Simulation summary

the tetragonal VAu3 (110) surface in P4/nmm, no. 129 (11.0 Å thick film) was studied in r2SCAN meta-GGA, where its γ_surf equals 1.25 J m-2.

Neutral Mo on the W site in trigonal WMo2S5Te in P3m1, no. 156 (63-atom supercell, elemental reference states) was studied in r2SCAN+rVV10, where its E_form equals -0.26 eV.

the monoclinic Ag4ZnIn2 (100) surface in C2/m, no. 12 (5.8 Å thick film) was studied in HSE06 hybrid DFT, where its computed energy band gap equals 0.00 eV.

Within TM, Sb at the Ti position in a sheet of HfZrTi2S8 (site fraction 1/6) is found to have a computed highest occupied to lowest unoccupied eigenvalue gap of 0.000 eV.